Computed values

At the HSE level, an O vacancy with extra NH, near the a-La<sub>2</sub>O<sub>3</sub>/a-SiO<sub>2</sub> interface (at a depth of 0.5 Å in amorphous La<sub>2</sub>O<sub>3</sub> from interface 1) (remark: one site in one model; the passivant doesn't stay bonded at the defect; includes a wider rearrangement of the stack; its depth differs with its charge; not checked against measurements) shows a NH binding energy in the n-type limit (ε<sub>F</sub> at the CBM of amorphous La<sub>2</sub>O<sub>3</sub>, isolated-radical reference, positive means bound) of 7.15 eV.
According to HSE06+D3(BJ), an O vacancy with added NH near the interface of amorphous Al2O3 on monolayer MoS2 (1.5 Å into the amorphous Al2O3 from interface 1) (remark: one site in one model; includes a wider rearrangement of the stack; a lower structure may be missing; not checked against measurements) has a binding energy (positive if bound) relative to a free NH radical (Fermi level at the VBM of monolayer MoS2) of 1.65 eV, a binding energy (positive if bound) relative to a free NH radical (Fermi level at mid-gap of monolayer MoS2) of 3.62 eV and a binding energy (positive if bound) relative to a free NH radical (Fermi level at the CBM of monolayer MoS2) of 5.74 eV.
According to r²SCAN, an interfacial O-vacancy–NH complex at the orthorhombic Hf<sub>0.5</sub>Zr<sub>0.5</sub>O<sub>2</sub>(100)/amorphous SiO<sub>2</sub> interface (in o-Hf<sub>0.5</sub>Zr<sub>0.5</sub>O<sub>2</sub>, 0.3 Å away from interface 1) (remark: one site in one model; not checked against measurements) has a NH binding energy (positive = bound) vs. the free radical, charge state +1 before and after of 4.51 eV, a NH binding energy (positive = bound) vs. the free radical, charge state 0 before and after of 6.36 eV, a NH binding energy (positive = bound) vs. the free radical, charge state -1 before and after of 5.94 eV, a binding energy (positive if bound) relative to a free NH radical (Fermi level at mid-gap of orthorhombic Hf0.5Zr0.5O2) of 4.73 eV and a binding energy (positive if bound) relative to a free NH radical (Fermi level at the CBM of orthorhombic Hf0.5Zr0.5O2) of 5.90 eV.
According to r²SCAN, an O vacancy with extra NH, near the a-SiO<sub>2</sub>/a-InGaZnO<sub>4</sub> interface (at a depth of 0.3 Å in amorphous SiO<sub>2</sub> from interface 1) (remark: one site in one model; not checked against measurements) has a NH binding energy (positive = bound) vs. the free radical, charge state 0 before and after of 6.03 eV.